First-principles data

| Formula | Space group | System | Functional | Remark | Result |
|---|---|---|---|---|---|
| β-B2O3 | - | Cu_i defect | r2SCAN with HSE06 band edges | further charges may be stable | transition level above valence band (+2/+1) 2.21 eV; transition level below conduction band (+2/+1) 8.43 eV; transition level above valence band (+1/-1) 6.79 eV; transition level below conduction band (+1/-1) 3.85 eV |
| Ag2Al2TeS3 | C2, no. 5 | v_Te defect | HSE06 | - | transition level above valence band (+2/0) 1.10 eV; transition level below conduction band (+2/0) 1.50 eV; transition level above valence band (0/-1) 1.92 eV; transition level below conduction band (0/-1) 0.68 eV; transition level above valence band (-1/-2) 2.31 eV; transition level below conduction band (-1/-2) 0.29 eV |
| CuGaOS | P21/c | O vacancy | r2SCAN with HSE06 band edges | - | transition level above valence band (0/-1) 1.22 eV; transition level below conduction band (0/-1) 0.12 eV |
| HgCdTe2 (mercury cadmium telluride) | Cm, no. 8 | v_Te defect, Wyckoff site 2a, x = 0.44, y = 0, z = 0.81 | HSE06 | further charges may be stable | transition level above valence band (+2/0) 0.65 eV; transition level below conduction band (+2/0) 0.07 eV |
| As2O5 | P41212 | F on O's site, site 4a at 0.44 0.44 0 | DD-RSH-CAM | further charges may be stable | transition level above valence band (+1/-1) 5.13 eV; transition level below conduction band (+1/-1) 0.71 eV |
| clinopyroxene CaZnGe2O6 | C2/c, no. 15 | v_Ge defect | HSE06 | - | transition level above valence band (+2/0) 1.18 eV; transition level below conduction band (+2/0) 3.32 eV; transition level above valence band (0/-1) 2.29 eV; transition level below conduction band (0/-1) 2.22 eV |
| Sr2MgMoO6 (strontium magnesium molybdenum oxide) | I4/m, no. 87 | Mn_Mg defect | r2SCAN with HSE06 band edges | - | transition level above valence band (+5/+4) 0.58 eV; transition level below conduction band (+5/+4) 2.96 eV; transition level above valence band (+4/+3) 0.81 eV; transition level below conduction band (+4/+3) 2.73 eV; transition level above valence band (+3/+2) 0.85 eV; transition level below conduction band (+3/+2) 2.69 eV |
| Sr2InTaO6 (strontium indium tantalum oxide) | I4/m, no. 87 | Li_Sr defect | r2SCAN with HSE06 band edges | The perfect crystal gains by a distortion that a defect or a carrier set off in another calculation, so it is probably unstable at 0 K, and these numbers are for the undistorted form | transition level above valence band (0/-1) 1.03 eV; transition level below conduction band (0/-1) 4.86 eV |
| MgAl2TiO6 (magnesium aluminum titanium oxide) | R3, no. 146 | Mg_Al defect, Wyckoff site 3a, x = 0, y = 0, z = 0.71 | r2SCAN with HSE06 band edges | further charges may be stable | transition level above valence band (0/-1) 1.25 eV; transition level below conduction band (0/-1) 3.99 eV |
| Ba2MgAs2 (barium magnesium arsenide) | Cmc2_1, no. 36 | Co_Mg defect | HSE06 | - | transition level above valence band (0/-1) 1.01 eV; transition level below conduction band (0/-1) 0.45 eV |
| SrCu2GeS4 | P3221 | F on S's site, site 6c at 0.04 0.53 0.95 | HSE06 | - | transition level above valence band (+1/-1) 1.15 eV; transition level below conduction band (+1/-1) 1.23 eV |
| MgZnSe2 (magnesium zinc selenide) | P-4m2, no. 115 | H_i defect | DD-RSH-CAM | - | transition level above valence band (+1/-1) 2.37 eV; transition level below conduction band (+1/-1) 1.36 eV |
| In7GaP8 (indium gallium phosphide) | F-43m, no. 216 | P_In defect, Wyckoff site 4a, x = 0, y = 0, z = 0 | r2SCAN+rVV10 with HSE06 band edges | further charges may be stable | transition level above valence band (+2/+1) 0.92 eV; transition level below conduction band (+2/+1) 0.49 eV; transition level above valence band (+1/0) 1.16 eV; transition level below conduction band (+1/0) 0.25 eV |
| Ag2CdSiSe3S | Cm, no. 8 | Co_Cd defect | r2SCAN+rVV10 with HSE06 band edges | further charges may be stable | transition level above valence band (0/-1) 1.13 eV; transition level below conduction band (0/-1) 0.39 eV |
| ScAl3N4 (scandium aluminum nitride) | Cm, no. 8 | Mg_Sc defect | HSE06 | - | transition level above valence band (+1/0) 0.06 eV; transition level below conduction band (+1/0) 4.97 eV; transition level above valence band (0/-1) 0.93 eV; transition level below conduction band (0/-1) 4.09 eV |
| BiSb3O9 | P21/m | Pb on Bi's site | DD-RSH-CAM | - | transition level above valence band (+1/0) 1.25 eV; transition level below conduction band (+1/0) 3.51 eV; transition level above valence band (0/-1) 1.49 eV; transition level below conduction band (0/-1) 3.26 eV |
| Mg2Al2S5 | P-3m1 | Ni on Mg's site | r2SCAN+rVV10 with HSE06 band edges | - | transition level above valence band (+2/+1) 0.35 eV; transition level below conduction band (+2/+1) 2.59 eV; transition level above valence band (+1/0) 0.59 eV; transition level below conduction band (+1/0) 2.35 eV; transition level above valence band (0/-1) 2.88 eV; transition level below conduction band (0/-1) 0.06 eV |
| AgGaS2 (silver gallium sulfide) | Pna2_1, no. 33 | v_S defect, Wyckoff site 4a, x = 0.1, y = 0.14, z = 0.61 | r2SCAN with HSE06 band edges | - | transition level above valence band (+2/0) 0.92 eV; transition level below conduction band (+2/0) 1.46 eV; transition level above valence band (0/-1) 1.78 eV; transition level below conduction band (0/-1) 0.61 eV; transition level above valence band (-1/-2) 2.33 eV; transition level below conduction band (-1/-2) 0.05 eV |
| Ag2CdGeTeSe3 | Cm, no. 8 | Sr_Ag defect | HSE06 | - | transition level above valence band (+1/0) 0.69 eV; transition level below conduction band (+1/0) 0.01 eV |
| AuInS (gold indium sulfide) | P2_1/c, no. 14 | Sn_In defect | r2SCAN with HSE06 band edges | - | transition level above valence band (+1/0) 1.37 eV; transition level below conduction band (+1/0) 0.02 eV |
| monoclinic HfO2 | P21/c | S on O's site next to Sn on Hf's site | r2SCAN | the host may rearrange around S_O–Sn_Hf(+6); S_O–Sn_Hf(+6) may not be converged; a level of S_O–Sn_Hf may be missing | transition level above valence band (+6/+4) 0.15 eV |
| inverse spinel Mg2SnO4 | Imma, no. 74 | v_O defect, Wyckoff position 8h (0, 0.02, 0.24) | DD-RSH-CAM | further charges may be stable | transition level above valence band (+2/+1) 3.82 eV; transition level below conduction band (+2/+1) 2.40 eV; transition level above valence band (+1/0) 4.08 eV; transition level below conduction band (+1/0) 2.13 eV |
| Mg2OSe | Pmmn | N on Se's site | HSE06 | further charges may be stable | transition level above valence band (0/-1) 0.64 eV; transition level below conduction band (0/-1) 2.93 eV |
| Ba2CaBi2 | Cmc21 | interstitial H | HSE06 | - | transition level above valence band (+1/-1) 0.47 eV; transition level below conduction band (+1/-1) 0.90 eV |